First-principles data

compound; system; method; volume [A^3/atom]
ε-FeSi; -4.5% biaxial strain in the (110) plane; PET-MAD-S 1.6 (machine-learned potential); 10.1